| crystal | symmetry | method | result |
|---|---|---|---|
| La2ZnP4 | P-4m2 | r²SCAN | modulus of the zinc nuclear quadrupole coupling e²Qq/h 1.84 MHz; maximum zinc nuclear quadrupole resonance (NQR) frequency 0.552 MHz |
| TaRu2P | Cmcm | r²SCAN | modulus of the ruthenium nuclear quadrupole coupling e²Qq/h 42.3 MHz; maximum ruthenium nuclear quadrupole resonance (NQR) frequency 12.5 MHz; principal EFG component Vzz at the P site -0.97 ×10²¹ V/m²; electric field gradient asymmetry η at the phosphorus nucleus 0.94 |
| C22H16F6O2S2 | P-1 | r2SCAN+rVV10 | modulus of the sulfur nuclear quadrupole coupling e²Qq/h 47.3 MHz; maximum sulfur nuclear quadrupole resonance (NQR) frequency 25.2 MHz |
| RuIBr2 | Amm2, orthorhombic | r2SCAN+rVV10 | modulus of the iodine nuclear quadrupole coupling e²Qq/h 1149 MHz; maximum iodine nuclear quadrupole resonance (NQR) frequency 344 MHz |